Calculated properties

a freestanding (001)-oriented HfO<sub>2</sub> thin film 2 cation layers thick, cut from the ferroelectric orthorhombic Pca2_1 phase (bulk P ∥ c, clean slab, +/− faces set by P as cut) was studied in HSE06 on r²SCAN+rVV10 geometries (remark: not checked against measurements; the film left that phase as it relaxed, and what it became depends on the search; the k-mesh can miss a band edge), where its ionisation energy (polarization's positive face) equals 8.29 eV, its ionisation energy (polarization's negative face) equals 8.29 eV, its electron affinity (polarization's positive face) equals 2.36 eV, its electron affinity (polarization's negative face) equals 2.36 eV and its calculated band gap (counting any surface states) equals 5.94 eV. a T-phase (P42/nmc) ZrO<sub>2</sub> (112) film with 8 layers of metal ions and vacuum on both sides (indices based on a 3.6 × 3.6 × 5.2 Å unit cell, -1.5% in-plane biaxial strain, no adsorbates) was studied in r²SCAN+rVV10 (remark: not checked against measurements; the k-mesh can miss a band edge), where its ionisation energy (mean of both faces) equals 6.08 eV, its electron affinity (mean of both faces) equals 2.40 eV and its calculated band gap (counting any surface states) equals 3.67 eV. Within r²SCAN+rVV10, a freestanding (100)-oriented Hf<sub>0.5</sub>Zr<sub>0.5</sub>O<sub>2</sub> thin film 6 cation layers thick, cut from the ferroelectric orthorhombic Pca2_1 phase (polar axis along c, alternating Hf and Zr planes, 1 NH<sub>3</sub> adsorbed per 26 Å² surface cell on each side) (remark: not checked against measurements; sensitive to the arrangement of H; the k-mesh can miss a band edge) is found to have an ionisation energy (polarization's positive face) of 5.76 eV, an ionisation energy (polarization's negative face) of 5.99 eV, an electron affinity (polarization's positive face) of 2.02 eV, an electron affinity (polarization's negative face) of 2.25 eV and a calculated band gap (counting any surface states) of 3.74 eV.